Calculated properties

Compound, Space group, System, Functional, Remark, Result
Cu4KS3, No. 123, "neutral vacant copper site (VCu), 32-atom cell", LAK, -, DOS within ~0.4 eV of E_F 0.556 states/eV per atom
ordered Sn0.25Si0.25Ge0.5, No. 156, -, DFT-PBE, -, DOS within ~0.4 eV of E_F 0.115 states/eV per atom
PtBaP, No. 198, "rubidium-on-barium substitution (RbBa), 1 in 8", DFT-PBE, -, DOS within ~0.4 eV of E_F 0.396 states/eV per atom
CoAl, R-3m, -, DFT-PBEsol, doubtful, DOS within ~0.4 eV of E_F 0.451 states/eV per atom
HfMo2, Fd-3m, "neutral Hf vacancy, 24-atom cell", DFT-r2SCAN, -, DOS within ~0.4 eV of E_F 0.758 states/eV per atom
Cu6SeS5, No. 156, "neutral vacant copper site (VCu) (site 6 of 6), 36-atom cell", DFT-r2SCAN, -, DOS within ~0.4 eV of E_F 0.378 states/eV per atom
Si5C3Ge2, No. 8, "bismuth-on-silicon substitution (BiSi) (site 5 of 5), 1 in 15", rev-vdW-DF2, -, DOS within ~0.4 eV of E_F 0.149 states/eV per atom
Hf2Ti3C2N3, No. 139, -, DFT-PBE, -, DOS within ~0.4 eV of E_F 0.354 states/eV per atom
Ag2Pt2Mo3W, No. 6, "magnesium-on-silver substitution (MgAg) (next to 2 Ag, 6 Mo and 4 Pt), 12.5% Mg", rev-vdW-DF2, -, DOS within ~0.4 eV of E_F 0.790 states/eV per atom
Pt3SnS2Se6, No. 156, "neutral vacant sulfur site (VS) (next to 3 Sn), 36-atom cell", r2SCAN+D3(BJ)-ATM, -, DOS within ~0.4 eV of E_F 0.106 states/eV per atom
CaCu5-type Cu5La, No. 191, -, PBE+D4, -, DOS within ~0.4 eV of E_F 0.594 states/eV per atom
rock salt TiC, -, "tungsten-on-titanium substitution (WTi), 1 in 16", DFT-r2SCAN, -, DOS within ~0.4 eV of E_F 0.177 states/eV per atom
MoVS4, Pmmn, -, PBE+D3(BJ), doubtful, DOS within ~0.4 eV of E_F 0.461 states/eV per atom
C3GeSi6, No. 8, "gallium-on-carbon substitution (GaC) (site 1 of 3), 1 in 9", r2SCAN+SOC, -, DOS within ~0.4 eV of E_F 0.129 states/eV per atom
Ge2Si3C3Sn2, P3m1, "neutral Li interstitial, 30-atom cell", DFT-PBEsol, -, DOS within ~0.4 eV of E_F 0.142 states/eV per atom
Co2CaP2, No. 139, "neutral phosphorus-on-cobalt antisite (PCo), 25-atom cell", DFT (LDA), -, DOS within ~0.4 eV of E_F 0.646 states/eV per atom; degree of spin polarisation around E_F -2.65 %; max. atomic spin moment m_s 0.547 μB